Computed values

LDA predicts that W3Hf3C5N (P31m, no. 157) has a volume of 11.0 Å³ per atom.